trisilylamine adsorbed on hydroxylated hexagonal La2O3(0001), with 10.0 OH per nm², coverage 0.83 per nm², intact by r²SCAN+rVV10 (remark: one of several forms of this termination; the surface is metastable, as it has a lower form; a bond of the surface opens) => shortest bond from adsorbate H to surface La 2.52 Å, shortest bond from adsorbate Si to surface O 1.67 Å, largest change in Si-H bond length on adsorption 0.129 Å, largest change in Si-N bond length on adsorption 0.039 Å